Ge2 Zn3 (No. 127) by DFT-LDA => computed bandgap energy 0.0 eV
Al1 Ga1 In2 Se6 (No. 146) by MACE-MPA-0 (machine-learned potential) => elastic constant C$_{11}$ 72.89 GPa, elastic constant C$_{12}$ 67.68 GPa, elastic constant C$_{13}$ 26.53 GPa, elastic constant C$_{33}$ 63.72 GPa, elastic constant C$_{44}$ -6.68 GPa